Calculated properties

MgZnSe2 (R3m, #160), electrons in the conduction band by r2SCAN + SOC -> maximum power factor divided by relaxation time at 300 K 1.6 ×10¹⁰ W/(m K² s), maximum power factor divided by relaxation time at 600 K 4.5 ×10¹⁰ W/(m K² s), maximum power factor divided by relaxation time at 900 K 8.1 ×10¹⁰ W/(m K² s)
K2PtBr4 (P4/mmm), electrons by HSE06 + SOC -> maximum power factor divided by relaxation time at 300 K 6.5 ×10¹⁰ W/(m K² s), maximum power factor divided by relaxation time at 600 K 19 ×10¹⁰ W/(m K² s), maximum power factor divided by relaxation time at 900 K 30 ×10¹⁰ W/(m K² s)
Li2SnTeO6 (Pnn2), holes by r2SCAN + SOC -> maximum power factor divided by relaxation time at 300 K 9.6 ×10¹⁰ W/(m K² s), maximum power factor divided by relaxation time at 600 K 18 ×10¹⁰ W/(m K² s), maximum power factor divided by relaxation time at 900 K 20 ×10¹⁰ W/(m K² s)
BaGe7P12 (R-3, #148), electrons in the conduction band by r2SCAN + SOC (remark: The undoped crystal's own electrons and holes change the coefficient by 10 μV/K or more up to 10¹⁸ per cm³ at 900 K, and the second set's often at heavier doping and lower temperature too. Those values hang on the gap, and on giving electrons and holes the same relaxation time. r2SCAN usually makes a gap too narrow. HSE06 gives these bands a gap of 1.62 eV) -> maximum power factor divided by relaxation time at 300 K 28 ×10¹⁰ W/(m K² s), maximum power factor divided by relaxation time at 600 K 37 ×10¹⁰ W/(m K² s), maximum power factor divided by relaxation time at 900 K 42 ×10¹⁰ W/(m K² s)
Y3InO6 (R-3), electrons by r2SCAN + SOC -> maximum power factor divided by relaxation time at 300 K 2.8 ×10¹⁰ W/(m K² s), maximum power factor divided by relaxation time at 600 K 7.7 ×10¹⁰ W/(m K² s), maximum power factor divided by relaxation time at 900 K 13 ×10¹⁰ W/(m K² s)
Ba3AsN (C2/m, #12), electrons in the conduction band by r2SCAN + SOC -> maximum power factor divided by relaxation time at 300 K 7.9 ×10¹⁰ W/(m K² s), maximum power factor divided by relaxation time at 600 K 25 ×10¹⁰ W/(m K² s), maximum power factor divided by relaxation time at 900 K 47 ×10¹⁰ W/(m K² s)
NbFeSb half-Heusler, p-type transport by r2SCAN + SOC (remark: The undoped crystal's own electrons and holes change the coefficient by 10 μV/K or more up to 10¹⁸ per cm³ at 600 K and up to 10¹⁹ at 900 K, and the second set's often at heavier doping and lower temperature too. Those values, of which some even have their sign reversed, hang on the gap, and on giving electrons and holes the same relaxation time. HSE06 gives these bands a gap of 1.25 eV) -> maximum power factor divided by relaxation time at 300 K 34 ×10¹⁰ W/(m K² s), maximum power factor divided by relaxation time at 600 K 87 ×10¹⁰ W/(m K² s), maximum power factor divided by relaxation time at 900 K 130 ×10¹⁰ W/(m K² s)
LaAlGe (I41md, #109), electrons in the conduction band by HSE06 + SOC -> maximum power factor divided by relaxation time at 300 K 21 ×10¹⁰ W/(m K² s), maximum power factor divided by relaxation time at 600 K 56 ×10¹⁰ W/(m K² s), maximum power factor divided by relaxation time at 900 K 71 ×10¹⁰ W/(m K² s)
SrLa2WO7 (P21/c), electrons by HSE06 + SOC (remark: The electrons are so heavy that they may hop rather than move in bands, which the calculation assumes) -> maximum power factor divided by relaxation time at 300 K 7.0 ×10¹⁰ W/(m K² s), maximum power factor divided by relaxation time at 600 K 9.5 ×10¹⁰ W/(m K² s), maximum power factor divided by relaxation time at 900 K 9.6 ×10¹⁰ W/(m K² s)
RhSbO4 (I41md), holes by HSE06 + SOC -> maximum power factor divided by relaxation time at 300 K 17 ×10¹⁰ W/(m K² s), maximum power factor divided by relaxation time at 600 K 20 ×10¹⁰ W/(m K² s), maximum power factor divided by relaxation time at 900 K 21 ×10¹⁰ W/(m K² s)
YPO4·2H2O (C2/c), holes by r2SCAN + SOC (remark: The holes are so heavy that they may hop rather than move in bands, which the calculation assumes) -> maximum power factor divided by relaxation time at 300 K 13 ×10¹⁰ W/(m K² s), maximum power factor divided by relaxation time at 600 K 17 ×10¹⁰ W/(m K² s), maximum power factor divided by relaxation time at 900 K 18 ×10¹⁰ W/(m K² s)
Pd(NO3)2 (P21/c, #14), electrons in the conduction band by r2SCAN + SOC (remark: The electrons are so heavy that they may hop rather than move in bands, which the calculation assumes) -> maximum power factor divided by relaxation time at 300 K 9.6 ×10¹⁰ W/(m K² s), maximum power factor divided by relaxation time at 600 K 9.3 ×10¹⁰ W/(m K² s), maximum power factor divided by relaxation time at 900 K 7.8 ×10¹⁰ W/(m K² s)